Calculated properties

InGaZnO4 (amorphous, low density, 5.53 g/cm³), O atom (bonded to 3 In and 1 Ga; 3.90 Å from the defect) at an O vacancy (charge +2; the missing O was bonded to 3 In and 1 Ga; nearest metals Ga at 2.1 Å, In at 2.3 Å, In at 2.6 Å, In at 2.6 Å and Ga at 3.3 Å) | DFT-r2SCAN (remark: such values missed their lab check; a learned potential made the glass; includes a lasting rearrangement of the glass; the sign means little, as η is near 1) | quadrupole coupling C_Q of ¹⁷O: -2.05 MHz | field-gradient asymmetry η: 0.92